First-principles data

r²SCAN+rVV10 predicts that the reaction C=C + NH3 → C(NH2)-CH of one molecule with one C=C bond in C96H54 model of a-C:H at 36 at% H (at one 1.35 Å bond picked for a low transition state and for a low product, with the attacked C bonded to 1 H and 2 C, and the double bond's other C to 1 H and 2 C at angles of 118° and 126° to the bond, in the product) (remark: the glass is a bond-switching model) has a distance from the attacked C to the double bond's other C of 1.55 Å, a C–N distance (attacked atom to the molecule's N) of 1.46 angstrom, a separation between the incoming molecule's N and the transferred H of 2.49 angstrom and a distance from the double bond's other C to the transferred H of 1.10 Å.